{"compound": "GaCr₄S₈", "space_group": "No. 216", "method": "DFT-HSE06", "calculated Eg [eV]": 0.00}
{"compound": "ScSbS₃", "space_group": "No. 11", "system": "(001) face", "method": "r2SCAN+D4", "surface energy per unit area [J m⁻²]": 0.12}
{"compound": "BaCu₂Ga", "space_group": "No. 166", "method": "DFT-PBEsol", "D_calc [g/cm3]": 6.37, "decomposition energy ΔEd (compound minus competing phases) [meV atom⁻¹]": -1, "density of states at the Fermi level [per eV per atom]": 0.48}
{"compound": "Sm₅Ir₃", "space_group": "No. 130", "system": "(321) face", "method": "DFT-r2SCAN", "work function Φ [eV]": 3.03}
{"compound": "As₂TeSe₆", "space_group": "No. 12", "method": "r2SCAN+rVV10", "bulk modulus K [GPa]": 38}
{"compound": "tetragonal zircon BiVO4", "space_group": "I41/amd", "method": "DFT-HSE06", "minimum vertical separation between the two lowest conduction bands near the CBM (HSE06, up to 5 eV) [eV]": 0.34}
{"compound": "Ag₂Ga₂Se₃S", "space_group": "No. 5", "method": "r2SCANh", "calculated Eg [eV]": 1.68}
{"compound": "Zn₂SnSiP₄", "space_group": "No. 82", "system": "(110) face", "method": "DFT-r2SCAN", "surface energy per unit area [J m⁻²]": 0.89}